First-principles data

Within r2SCAN+rVV10, a surface Ru atom (bonded to 9 Ru, and to O of the adsorbate; 1.2 Å below the adsorbate-free surface's top heavy atom) beside the adsorbed product of the step MoO2Cl2 → MoO2Cl* + Cl* on Ru(0001), with a quarter layer of O in hcp hollows (2×2) (coverage 0.99 per nm²) (remark: the product may have lower forms) is found to have a shortest bond length Ru-Ru of 2.56 Å, a longest bond length Ru-Ru of 2.80 Å and a bond length Ru-O (to the adsorbate) of 2.13 Å.